{"formula": "CdGaCl₄", "sg": "P-1", "xc": "rev-vdW-DF2", "density [g/cc]": 3.32, "energy above the convex hull of competing phases [meV atom⁻¹]": 61}
{"formula": "BaGaPbH", "sg": "P3m1", "xc": "HSE06", "density [g/cc]": 6.84, "energy above the convex hull of competing phases [meV atom⁻¹]": 17}
{"formula": "SrCoRhSi2", "sg": "P4/nmm", "xc": "r2SCAN", "density [g/cc]": 5.82, "energy above the convex hull of competing phases [meV atom⁻¹]": 10, "cohesive energy per atom [eV/atom]": 4.97, "density of states at the Fermi energy [per eV per atom]": 0.34}
{"formula": "RuB₂", "sg": "Pmmn", "measured": "density 7.567 g/cm³ (X-ray)", "xc": "r2SCAN+rVV10", "density [g/cc]": 7.61, "energy above the convex hull of competing phases [meV atom⁻¹]": -14, "cohesive energy per atom [eV/atom]": 6.74, "density of states at the Fermi energy [per eV per atom]": 0.18}
{"formula": "Ruddlesden-Popper Ba₂PbO₄", "measured": "density 7.34 g/cm³ (tetragonal)", "xc": "r2SCAN", "density [g/cc]": 7.29, "energy above the convex hull of competing phases [meV atom⁻¹]": -23, "cohesive energy per atom [eV/atom]": 4.82}
{"formula": "Th₂ReOs₃", "sg": "R-3m", "xc": "r2SCAN", "density [g/cc]": 17.57, "energy above the convex hull of competing phases [meV atom⁻¹]": -21, "cohesive energy per atom [eV/atom]": 7.55, "density of states at the Fermi energy [per eV per atom]": 0.87}
{"formula": "PbCuF₇", "sg": "Imma", "xc": "PBE", "density [g/cc]": 4.32, "energy above the convex hull of competing phases [meV atom⁻¹]": 1, "cohesive energy per atom [eV/atom]": 3.22}
{"formula": "MnNiAs", "sg": "Pnma", "xc": "r2SCAN", "density [g/cc]": 7.53, "cohesive energy per atom [eV/atom]": 3.98, "density of states at the Fermi energy [per eV per atom]": 0.243}